DFT results

compound & symmetry & method & remark & ΔHf [eV/atom] \\
\hline
BaMg2AgGa & I4mm & DFT (r2SCAN) & - & -0.28 \\
Ta8Al & I4/mmm & hybrid DFT (HSE06) & - & -0.08 \\
Zr2Mo & P-3m1 & DFT (r2SCAN) & - & 0.08 \\
Rb3Cr3TeS5 & Cm & hybrid DFT (HSE06) & - & -1.06 \\
Sr3GaO & Pm-3m & hybrid DFT (HSE06) & - & -1.24 \\
indium tantalate (InTaO4) & C2/m, No. 12 & DFT-PBEsol & - & -2.37 \\
VPdNi & P-6m2 & PET-OMat-S (machine-learned potential) & - & -0.14 \\
Ti3Cu3SiGe2 & P-62m, No. 189 & DFT (LDA) & - & -0.52 \\
NbWCN & Pm, No. 6 & DFT (r2SCAN) & - & -0.68 \\
LaNiAl4Ge2 & R-3m, No. 166 & SevenNet-l3i5 (machine-learned potential) & - & -0.52 \\
Pb3GeO6 & R-3, No. 148 & TPSS & doubtful: it includes the strain energy of another functional's geometry & -1.17 \\
Pd3B2 & R-3c & hybrid DFT (HSE06) & doubtful: it includes the strain energy of another functional's geometry & -0.24 \\
LiYTe2 & P4/mmm & DFT-PBEsol & - & -1.23 \\
Ga5AlSb6 & P3m1 & PET-OMAD-S+D3(BJ) (machine-learned potential) & - & -0.06 \\
HfNbC & R3m, No. 160 & DFT (LDA) & - & -0.59 \\
LiLuS2 & P-3m1, No. 164 & DFT-PBEsol & - & -1.83 \\
HfNbBN & R3m, No. 160 & GAM & - & -0.53 \\
Al4BP5 & R3m, No. 160 & LAK & doubtful: it includes the strain energy of another functional's geometry & -0.53 \\
Mg2PbGePAs3 & P1, No. 1 & DFT (r2SCAN) & - & -0.31 \\
Pd2RhAl & P4/mmm, No. 123 & DFT (r2SCAN) & - & -0.51 \\
BaScAl & I4/mmm & r2SCAN+SOC & - & -0.20 \\
Bi2O2BrI & P4mm, No. 99 & MS1 & doubtful: it includes the strain energy of another functional's geometry & -1.02 \\
Ti2Mg & I4/mmm, No. 139 & DFT-PBEsol & - & 0.03 \\
YAu2Al2 & I4/mmm & DFT-PBEsol & - & -0.74 \\
BeCa3O4 & I-42m, No. 121 & MACE-MPA-0 (machine-learned potential) & doubtful: it relaxed to a cell whose proportions differ from the given one's by over 8% & -2.74 \\
La4Pt4Sb3As & Imm2, No. 44 & MACE-MPA-0 (machine-learned potential) & - & -1.22 \\
GeSiO4 & Cmmm, No. 65 & DFT (LDA) & doubtful: it includes the strain energy of another functional's geometry & -2.53 \\
Zr2Ir2BiSb & P-4m2, No. 115 & SCAN+rVV10 & - & -1.02 \\
MgYScPt2 & I-4m2, No. 119 & optB88-vdW & doubtful: it includes the strain energy of another functional's geometry & -1.03 \\
scandium niobate (ScNbO4) & C2/m, No. 12 & MS-PBEl & doubtful: it includes the strain energy of another functional's geometry & -3.08 \\
YPd6Al & P4/mmm & r2SCAN+rVV10 & doubtful: it includes the strain energy of another functional's geometry & -0.74 \\
PdZnIn4 & P4/mmm, No. 123 & DFT (LDA) & doubtful: it includes the strain energy of another functional's geometry & -0.21 \\